Computed values

## tetragonal Ba2SbTaO6 [P4/mmm, No. 123]
SevenNet-0 (machine-learned potential) results
shear modulus (Hill average): 54.59 GPa
Young's modulus (Hill average): 141.4 GPa
elastic constant C11: 246.4 GPa
elastic constant C12: 78.72 GPa
elastic constant C13: 59.73 GPa
elastic constant C33: 169.8 GPa

## Ru, at 2 GPa
vdW-DF-cx results
density of states within about 0.2 eV of the Fermi level: 0.766 states/eV per atom
mean Fermi velocity: 7.042 10⁵ m/s